Calculations on Co2GeTe5 in Pnnm (no spin) with r2SCAN+rVV10 yield a formation energy of 0.01 eV per atom.
With HSE06 hybrid DFT, we obtain for KBaTaReO6 in F-43m a calculated band gap of 0.98 eV.